Computed values

gaseous OsI2⁻ (quartet, anion of: osmium diiodide) was studied in ωB97X-D3(BJ), where its Os–I distance (center to ligand) equals 2.572 angstrom and its I-Os-I bond angle equals 180 degrees.
CHCHO adsorbed on Ir(211) was studied in r²SCAN+rVV10//rev-vdW-DF2 (remark: the same calculation in rev-vdW-DF2 missed its lab check), where its energy of formation from CH$_4$(g), H$_2$O(g) and H$_2$(g) equals 1.69 eV.
SiHF$_2$(a) → SiHF(a) + F(a) on the Si-terminated (111) face of NiSi$_2$ was studied in rev-vdW-DF2 (remark: this method missed its lab check), where its energy barrier for the surface reaction from the adsorbed initial state equals 0.89 eV.
an isolated pair of neutral S and Ta atoms (lowest electronic state found, relative to the separate atoms) was studied in scalar-relativistic ωB97M-V (remark: not checked against measurements), where its interatomic potential at 0.25 Å equals 10790.9 eV, its interatomic potential at 0.3 Å equals 6863.7 eV, its interatomic potential at 0.35 Å equals 4587.3 eV, its interatomic potential at 0.4 Å equals 3181.2 eV, its interatomic potential at 0.45 Å equals 2249.4 eV and its interatomic potential at 0.5 Å equals 1612.0 eV.
the ZrCl$_2$ + OH dissociation channel of the isolated ZrCl$_2$(OH) molecule was studied in r²SCAN-D4//ωB97X-D3(BJ) (remark: not checked against measurements), where its 0 K bond dissociation energy equals 5.59 eV.
Within DFT (r2SCAN), an O atom (bonded to 4 In; 3.32 Å from the defect) at an O vacancy (charge 0; the missing O was bonded to 4 In; nearest metals In at 2.0 Å, In at 2.1 Å, In at 2.3 Å, In at 2.4 Å and In at 3.5 Å) in amorphous oxide of In and Zn in the atomic ratio 5:1 (remark: not checked against measurements; a learned potential made the glass; it may ionize in a larger cell; with the core hole its sign may differ) is found to have an O 1s binding energy shift in the initial-state approximation, relative to the O mean in the pristine film of -0.06 eV and an initial-state O 1s core-level binding energy shift relative to the same atom in the defect-free structure of -0.05 eV.
Within DFT (r2SCAN), B bound to the Rh vacancy in RhSi [Pnma] (B neighbouring 3 Si and 2 Rh, vacancy creation included, B from B$_2$H$_6$ precursor giving off H$_2$, Rh removed to its elemental phase) (remark: not checked against measurements) is found to have a solution energy E$_{sol}$ excluding zero-point energy of 3.92 eV and a dissolution energy including zero-point vibrational energy of 3.57 eV.
Within rev-vdW-DF2, solid Mn(C5H4tBu)2 (crystalline molecular solid, P21/c symmetry, primitive-cell Z = 2) is found to have a ρ of 1.308 g/cm³ and a unique-axis lattice constant of 11.016 angstrom.
Within scalar-relativistic r²SCAN, the H–Bi pair (neutral atoms, isolated) (lowest state found, repulsive part of V(R), classical collision of moving H with stationary Bi, lab-frame projectile energy) (remark: not checked against measurements) is found to have a S$_n$(E = 100 eV) of 1.28 eV Å², a S$_n$(E = 301 eV) of 1.87 eV Å², a S$_n$(E = 1005 eV) of 2.40 eV Å² and a S$_n$(E = 3014 eV) of 2.61 eV Å².
Oxygen-site bromine in sapphire (Al$_2$O$_3$) (overall spin moment 1 μB when the defect charge is 0, 0 μB when it is -1) was studied in DD-r²SCAN (remark: one charge is never the lowest (negative U)), where its (0/−1) acceptor level above the valence band equals 8.57 eV and its (0/−1) acceptor level below the conduction band equals 1.58 eV.
Within transition-state theory on optB88-vdW//r²SCAN+rVV10, tricarbonyl(trimethylenemethane)ruthenium adsorbed on a full inhibitor layer of aniline (bound by aniline → C6H6N* + ½ H2; 2.0 per nm²) on clean (110) surface of tungsten (1.48 nm² supercell) (remark: not checked against measurements; the adsorbed molecule has taken so much charge that it has all but reacted; with estimated vibrations) is found to have an Arrhenius desorption activation energy of the intact molecule at 250 °C of 4.54 eV, a log10 of the molecular desorption rate constant in s⁻¹ at 150 °C of -33.8, a log10 of the molecular desorption rate constant in s⁻¹ at 250 °C of -23.4 and a log10 of the molecular desorption rate constant in s⁻¹ at 350 °C of -16.4.
the gas-phase ion-pair formation e⁻ + IrH(CO)3 → Ir(CO)3⁺ + H⁻ + e⁻ was studied in B2GP-PLYP-D3(BJ)//ωB97X-D3(BJ) (remark: not checked against measurements), where its reaction threshold energy from thermochemistry at 0 K equals 10.54 eV.
the protonolysis reaction Rh(CH2CHCH2)3 + (CH3)2NNH2 → Rh(CH3N(CH3)NH)(CH2CHCH2)2 + CH3CHCH2 in the gas phase was studied in transition-state theory with Eckart tunneling on ωB97M-V//ωB97X-D3(BJ) (remark: this method missed its lab check on rates), where its log10 of the high-pressure-limit rate constant (cm³ molecule⁻¹ s⁻¹) at 100 °C equals -26.6, its log10 of the high-pressure-limit rate constant (cm³ molecule⁻¹ s⁻¹) at 200 °C equals -24.6, its log10 of the high-pressure-limit rate constant (cm³ molecule⁻¹ s⁻¹) at 300 °C equals -23.2 and its log10 of the high-pressure-limit rate constant (cm³ molecule⁻¹ s⁻¹) at 400 °C equals -22.1.
tetragonal (P42/nmc) Hf0.5Zr0.5O2 with La on 6.25% of the cation sites and compensating vacancies on 1.56% of the O sites (stress-free, one quasi-random Hf15Zr15La2O63 cell) was studied in DFT (r2SCAN) (remark: the same calculation in r2SCAN+rVV10 missed its lab check; the tetragonal cell is distorted, and is tetragonal only on average), where its average low-frequency dielectric constant at constant strain equals 49.9, its minimum principal static dielectric constant (clamped, constant strain) equals 21.4, its middle principal static relative permittivity at fixed strain equals 44.4 and its highest principal static relative permittivity at constant strain equals 84.0.
Within r²SCAN + SOC, Au3Cd [Pm-3m] (remark: not checked against measurements) is found to have a total EPC strength λ of 0.413, a transport EPC constant λ$_{tr}$ of 0.453 and a logarithmically averaged phonon energy ħω_log of 6.82 meV.
Mg3Pt [P63/mmc] (r2SCAN structure) was studied in LAK + Boltzmann transport with a constant mean free path (remark: not checked against measurements), where its relative resistivity change in a transverse magnetic field (orbital effect, averaged over three axes, B times mean free path of 100 T nm) equals 1.7 %, its relative resistivity change in a transverse magnetic field (orbital effect, averaged over three axes, B times mean free path of 1000 T nm) equals 36 %, its three-axis-averaged longitudinal orbital magnetoresistance at Bλ = 100 T·nm equals 0.79 % and its three-axis-averaged longitudinal orbital magnetoresistance at Bλ = 1000 T·nm equals 15 %.
an unsupported 5-cation-layer (111) slab cleaved from ferroelectric o-ZrO$_2$ (Pca21) (polarized along c, with NH$_2$⁻ and H⁺ bound to the positive and negative surfaces respectively, each at a coverage of 1 per 46 Å²) was studied in PBEsol on r²SCAN+rVV10 geometries (remark: not checked against measurements; sensitive to the arrangement of H), where its vacuum-level shift on going from the negatively to the positively polarised face equals 0.03 eV.
Within rev-vdW-DF2//r²SCAN+rVV10, the reaction Ru(EtCp)2 → Ru(EtCp)* + EtCp* (Ru(EtCp)2 = bis(ethylcyclopentadienyl)ruthenium) at a full inhibitor layer of butylamine (bound by BuNH2 → C4H10N* + ½ H2; 6.1 per nm²) on bare Cu(111) (1.48 nm² cell) (remark: not checked against measurements; a surface atom is drawn up, over an unknown barrier; from a constrained structure, not a true saddle; its electronic state is in doubt) is found to have a transition-state level, with the zero of energy at the separated reactants of 4.04 eV, a transition-state energy relative to the adsorbed state of 4.40 eV and a transition-state energy difference between the inhibited and uninhibited surfaces (inhibited − uninhibited, each at its best site) of 3.94 eV.
Al$_{0.75}$Sc$_{0.25}$N in the sodium chloride structure with Be occupying 18.8% of the cation positions and 6.25% of the N positions left vacant to balance the charge (0 GPa, Al$_{27}$Sc$_{12}$Be$_9$N$_{45}$ quasirandom supercell, single configuration) was studied in DFT (r2SCAN) (remark: not checked against measurements), where its cell parameter a equals 4.181 angstrom.
H$_2$O$_2$ on an isolated h-BN monolayer (no support) (molecular adsorption, coverage 0.74 nm⁻²) was studied in r²SCAN+rVV10, where its d$_{min}$(H···N) for O-H···N hydrogen bonds donated by the adsorbate equals 2.17 angstrom, its largest change in O-H bond length on adsorption equals 0.006 angstrom and its largest Δd(O-O) on adsorption equals 0.000 angstrom.
Within optB88-vdW//rev-vdW-DF2, SiF(CH$_3$)$_2$/Mo(110) (remark: the same calculation in rev-vdW-DF2 missed its lab check) is found to have a reaction energy of formation from gaseous CH$_4$, SiH$_4$, HF and H$_2$ of -2.06 eV.
Within r²SCAN+rVV10, Lu-doped wurtzite GaN with Lu on 4.17% of cation sites (cell relaxed to zero stress, single Ga$_{46}$Lu$_2$N$_{48}$ SQS, lowest-energy polarization inversion path found with no imposed uniformity, 48 f.u.) is found to have a transition-state volume per cation of 23.57 Å3, an axial ratio c/a at the transition state of 1.644 and a calculated band gap (at the transition state) of 2.2 eV.
gaseous Rh(SiH3)⁻ (doublet, anion of: (silyl)rhodium) was studied in ωB97X-D3(BJ), where its Hirshfeld atomic charge of Rh equals -0.45 e, its total charge of the silyl moiety in the Hirshfeld scheme equals -0.55 e, its Hirshfeld spin density on Rh equals 1.00 and its spin population on the SiH3 fragment from Hirshfeld analysis equals 0.00.
thermal ALD of TiSi2 on Si-terminated C54 TiSi2(111) using TiI4 followed by Si2H6 (doses: 10 Pa for 2 s then 100 Pa for 10 s, with 5 s purges) was studied in a mean-field microkinetic model on optB88-vdW//rev-vdW-DF2 (worse than guessing on published processes) (remark: this model missed its lab check; some by-products' volatility is assumed; saturation is unsure, as dense layers rebuild the surface; self-limited growth), where its net Si deposition per ALD cycle at 400 °C equals 0.83 atoms/nm² and its net Ti deposition per ALD cycle at 400 °C equals 0.41 atoms/nm².